DFT results

Formula & Symmetry & System & Method & Result & expt. \\
\hline
GaSbO₄ & Cmmm, orthorhombic & temperature: 300 & Boltzmann equation in the hybrid HSE06 & HSE06 lattice thermal conductivity κ_lat at 300 K, averaged over x, y and z 32.8 W/mK; lattice thermal conductivity along the least conductive direction at 300 K (BTE, HSE06) 17.73 W/mK; κph anisotropy ratio (max/min, 300 K, HSE06-BTE) 2.53; average fractional linewidth Γ/ω at T = 300 K from the HSE06 phonon BTE 0.93 %; fractional contribution of the wave-like channel to κph at T = 300 K (BTE, HSE06 force constants) 0.77 % & - \\
ZrTa₅C₅ & C2/m, monoclinic & - & r2SCAN & V/N 12.2 Å^3/atom & - \\
Rh₂Ir & R3̄m, rhombohedral & - & PBEsol & magnetic moment 0.00 Bohr magnetons per atom & - \\
Ba₂UO₅ & Pnma, orthorhombic & - & r²SCAN+U & computed direct gap Eg^dir 2.54 eV & - \\
ZnPt₂O₅ & Pmn2₁, orthorhombic & - & r2SCAN & r2SCAN Boltzmann-transport lattice thermal conductivity κl along the best-conducting direction at 300 K 60.08 W/mK & - \\
HgZnSnS₄(121) & I4̄, tetragonal & - & r²SCAN+rVV10 & surface energy 0.57 J/m² & - \\
RuOs₃B₄ & P6̄m2, hexagonal & - & time-dependent r²SCAN & main EELS peak energy (TDDFT) 29.3 eV & - \\
LiVRuGe & F4̄3m, cubic & - & r2SCAN & magnetic moment 0.00 Bohr magnetons per atom & - \\
Sn₂GeTe₃ & Cmc2₁, orthorhombic & - & r²SCAN+rVV10 & magnetic moment 0.00 Bohr magnetons per atom & - \\
SiP & R3m & - & HSE06 with spin-orbit coupling where it matters, at 300 K & HSE06 electron DOS mass 1.21 m_e & - \\
InSn2Te2Se & Imm2 & - & r2SCAN & signed distance to the hull of all other phases (positive above) 84 meV atom⁻¹; D(EF) 0.34 per eV per atom & - \\
BaCaSbI & R3m, rhombohedral & - & rev-vdW-DF2 & V/N 39.2 Å^3/atom & - \\
GdFeNi₂ & Cm, monoclinic & - & phonons alone in PBEsol, with the spins held in order, at 300 K & phonon-limited electron mean free path at 300 K 5.0 nm; resistivity due to electron-phonon scattering at 300 K 64.39 μΩ·cm & - \\
Na₃Ga₂V₃O₁₂ & C2/c, monoclinic & - & r²SCAN+U & formation enthalpy -2.33 eV/atom & - \\
CoNi₄Zn₂Si₈ & C2/m, monoclinic & no spin & r2SCAN & computed band gap 0.00 eV & - \\
Zr₅Ge₃ & P6₃/mcm, hexagonal & - & r2SCAN & magnetic moment 0.00 Bohr magnetons per atom & - \\
Cs₃BaBiZrTe₃ & P2₁/c, monoclinic & temperature: 300 & r2SCAN & r2SCAN Boltzmann-transport lattice thermal conductivity κl along the best-conducting direction at 300 K 0.22 W/mK; average lattice thermal conductivity κL at 300 K without isotope scattering (Boltzmann transport equation, r2SCAN) 0.20 W/mK; four-phonon scattering fraction for heat-carrying modes at 300 K from the Boltzmann transport equation with r2SCAN 19.0 %; phonon mean free path at 50% cumulative lattice thermal conductivity at 300 K (BTE, r2SCAN) 4.0 nm; κL along a at 300 K (BTE, r2SCAN) 0.20 W/mK; b-axis lattice thermal conductivity at 300 K from the Boltzmann transport equation with r2SCAN 0.20 W/mK & - \\
osarsite (OsAsS) & P21/c & - & r²SCAN+rVV10 & density 10.03 g/cm3; signed distance to the hull of all other phases (positive above) 43 meV atom⁻¹; energy of cohesion 5.32 eV/atom & density 10.07 g/cm³ (arsenopyrite type, 298 K, X-ray density) \\
BaCu₂O₄ & Cmmm, orthorhombic & temperature: 300 & Boltzmann equation in r²SCAN & isotropic average of the lattice thermal conductivity tensor at 300 K (Boltzmann transport, r2SCAN meta-GGA) 12.31 W/mK; lowest directional κL at 300 K (r2SCAN) 4.25 W/mK; κL,max/κL,min (r2SCAN, 300 K) 6.3; average frequency-normalised phonon broadening at 300 K at the r2SCAN level 1.4 %; ratio of coherence conductivity κc to total lattice thermal conductivity κL at 300 K (BTE with the r2SCAN functional) 2.20 % & - \\
Hf₅N₄ & I4/m, tetragonal & - & HSE06, intrinsic part, bands filled at 300 K & spin Hall conductivity σSH from the HSE06 hybrid functional -487 ħ/e S/cm; SHC for spin along the spin-current direction (HSE06) 219 ħ/e S/cm & - \\
Mn2SiO4 & Fd-3m & - & r²SCAN+U & density 4.57 g/cm3; signed distance to the hull of all other phases (positive above) 69 meV atom⁻¹ & Mn2SiO4 (olivine, Pnma): density 4.1545 g/cm³ (298 K, X-ray diffraction) \\
Zn₄GeO₆ & P3, trigonal & - & HSE06 & computed band gap 3.39 eV & - \\
Ba₂ZrTe₂Se₂ & Pbam, orthorhombic & temperature: 300 & r²SCAN+rVV10 & r2SCAN BTE lattice thermal conductivity along c at 300 K 2.73 W/mK & - \\
BaSrScTaO₆ & F4̄3m, cubic & - & r2SCAN & density 6.67 g/cm3; energy of cohesion 6.77 eV/atom & - \\